Simulation summary

Q: What does r²SCAN give for the Σ11 (113)[1-10] symmetric tilt grain boundary in fcc Cu (0 K tensile test along the boundary normal without Poisson contraction, 22-site bicrystal, smallest width 2.5 Å, boundary separation 12 Å, cutoff energy 450 eV, strain referenced to the pristine bicrystal length, tensile positive)?
A: The σnn(ε = 18%) is 21.4 GPa and the σnn(ε = 21%) is 22.3 GPa.

Q: What does GGA-PBEsol give for a perfect crystal of bcc Mo (tensile test along the (114) normal at 0 K with fixed in-plane lattice parameters and no shear, slip prevented by using the smallest cell, tension taken as positive)?
A: The σnn(ε = 18%) is 41.2 GPa, the σnn(ε = 21%) is 42.0 GPa, the σnn(ε = 24%) is 42.3 GPa, the σnn(ε = 27%) is 42.4 GPa, the σnn(ε = 30%) is 42.4 GPa and the σnn(ε = 30.75%) is 42.4 GPa.

Task: estimate the RPBE result for Cd substituting for Al at the Σ5 (210)[001] symmetric tilt grain boundary in fcc Al (one Cd atom per 0.18 nm² of boundary, pulled along its normal at 0 K with the lateral lattice held, 32-site bicrystal 4.0 Å across at its narrowest with boundaries 15 Å apart, strain counted from the clean bicrystal's length, tension positive).
Answer: σnn(ε = 0%) -2.5 GPa, σnn(ε = 3%) 0.6 GPa, σnn(ε = 6%) 2.9 GPa, σnn(ε = 9%) 4.6 GPa, σnn(ε = 12%) 5.9 GPa and σnn(ε = 13.5%) 6.1 GPa

Q: What does RPBE give for Tl substituting for Au at the Σ7 (321)[-111] symmetric tilt grain boundary in fcc Au (one Tl atom per 0.32 nm² of boundary, pulled along its normal at 0 K with the lateral lattice held, 44-site bicrystal 5.1 Å across at its narrowest with boundaries 12 Å apart, strain counted from the clean bicrystal's length, tension positive) (remark: not fully relaxed; a rearranged structure's, as it has already given way in part)?
A: The σnn(ε = 12.75%) is 2.8 GPa, the σnn(ε = 13.5%) is 2.7 GPa and the σnn(ε = 15%) is 2.9 GPa.

Q: What does RPBE give for Ga segregated to a substitutional site at the Σ5 (310)[001] STGB in fcc Ag (GB coverage of one Ga atom per 0.27 nm², uniaxial strain along the GB normal at 0 K with no lateral strain, 40-site bicrystal supercell, shortest dimension 4.1 Å, 13 Å between GBs, zero strain at the solute-free bicrystal length, positive in tension) (remark: not fully relaxed)?
A: The σnn(ε = 13.5%) is 4.2 GPa and the σnn(ε = 15%) is 4.3 GPa.

Q: What does r²SCAN give for the Σ3 (111)[1-10] symmetric tilt grain boundary in bcc W (0 K tensile test along the boundary normal without Poisson contraction, 30-site bicrystal, smallest width 4.5 Å, boundary separation 14 Å, cutoff energy 520 eV, strain referenced to the pristine bicrystal length, tensile positive)?
A: The σnn(ε = 0%) is -0.4 GPa, the σnn(ε = 3%) is 10.8 GPa, the σnn(ε = 6%) is 20.7 GPa, the σnn(ε = 9%) is 28.7 GPa, the σnn(ε = 12%) is 34.4 GPa and the σnn(ε = 15%) is 38.8 GPa.

Task: estimate the RPBE result for a perfect crystal of fcc Rh (tensile test along the (111) normal at 0 K with fixed in-plane lattice parameters and no shear, slip prevented by using the smallest cell, tension taken as positive).
Answer: σnn(ε = 0%) 0.1 GPa, σnn(ε = 3%) 12.4 GPa, σnn(ε = 6%) 21.3 GPa, σnn(ε = 9%) 27.5 GPa, σnn(ε = 12%) 31.5 GPa and σnn(ε = 15%) 33.8 GPa

Task: estimate the GGA-PBEsol result for the (10-12)[1-210] symmetric tilt grain boundary in hcp Ru (0 K tensile test along the boundary normal without Poisson contraction, 32-site bicrystal, smallest width 2.7 Å, boundary separation 13 Å, cutoff energy 450 eV, strain referenced to the pristine bicrystal length, tensile positive) (remark: not fully relaxed).
Answer: σnn(ε = 16.5%) 27.4 GPa and σnn(ε = 18%) 28.0 GPa

Task: estimate the GGA-PBEsol result for the Σ3 (111)[1-10] symmetric tilt grain boundary in CsCl-type IrAl (0 K tensile test along the boundary normal without Poisson contraction, 32-site bicrystal, smallest width 4.2 Å, boundary separation 14 Å, cutoff energy 450 eV, strain referenced to the pristine bicrystal length, tensile positive) (remark: not fully relaxed).
Answer: σnn(ε = 17.25%) 20.5 GPa and σnn(ε = 18%) 20.1 GPa

Q: What does RPBE give for the Σ5 (210)[001] symmetric tilt grain boundary in fcc Ir (0 K tensile test along the boundary normal without Poisson contraction, 30-site bicrystal, smallest width 3.9 Å, boundary separation 13 Å, cutoff energy 450 eV, strain referenced to the pristine bicrystal length, tensile positive)?
A: The σnn(ε = 0%) is 0.1 GPa, the σnn(ε = 3%) is 13.8 GPa and the σnn(ε = 6%) is 23.1 GPa.

Q: What does GGA-PBEsol give for Zr substituting for Ni at the Σ9 (221)[1-10] symmetric tilt grain boundary in CsCl-type NiAl (GB coverage of one Zr atom per 0.25 nm², uniaxial strain along the GB normal at 0 K with no lateral strain, 56-site bicrystal supercell, shortest dimension 4.0 Å, 14 Å between GBs, zero strain at the solute-free bicrystal length, positive in tension) (remark: a lower structure of the boundary may exist; a rearranged structure's, as it has already given way in part)?
A: The σnn(ε = 12%) is 13.2 GPa, the σnn(ε = 15%) is 16.1 GPa, the σnn(ε = 18%) is 18.2 GPa, the σnn(ε = 19.5%) is 18.8 GPa, the σnn(ε = 20.25%) is 15.4 GPa and the σnn(ε = 21%) is 15.8 GPa.

Task: estimate the r²SCAN result for the (101)[010] symmetric tilt grain boundary in C11b WSi2 (pulled along its normal at 0 K with the lateral lattice held, 24-site bicrystal 3.2 Å across at its narrowest with boundaries 12 Å apart, 450 eV cutoff, strain counted from the clean bicrystal's length, tension positive).
Answer: σnn(ε = 0%) 0.2 GPa, σnn(ε = 3%) 13.2 GPa, σnn(ε = 6%) 23.6 GPa, σnn(ε = 9%) 31.6 GPa, σnn(ε = 12%) 37.3 GPa and σnn(ε = 15%) 40.7 GPa